First-principles data

ZnB₄Ge in No. 47, at 9 GPa / PBEsol / lattice parameter a: 3.010 Å / b: 3.421 Å / c-axis length: 5.216 Å / ρ: 5.604 g/cm³ / avg. NN distance r_NN: 1.963 Å / distance from zinc to the closest atom in its first coordination shell: 2.431 Å
FeCo2Pt in Cm, +1.5% uniaxial strain along [001] / PBE / lattice parameter a: 8.919 Å / b: 5.258 Å / c-axis length: 6.451 Å / ρ: 12.15 g/cm³ / avg. NN distance r_NN: 2.556 Å / distance from cobalt to the closest atom in its first coordination shell: 2.528 Å
SrCaTi₂O₆ in No. 123, at 8 GPa / PBEsol / lattice parameter a: 3.824 Å / c-axis length: 7.644 Å / ρ: 4.744 g/cm³ / avg. NN distance r_NN: 2.063 Å
Li₂NiMn₃O₈ in No. 166, +1% (0001) biaxial strain / PBE (remark: not the ground state) / lattice parameter a: 5.829 Å / c-axis length: 14.41 Å / ρ: 4.294 g/cm³ / avg. NN distance r_NN: 1.937 Å / distance from manganese to the closest atom in its first coordination shell: 1.915 Å / longest Mn bond length in the first coordination shell: 1.963 Å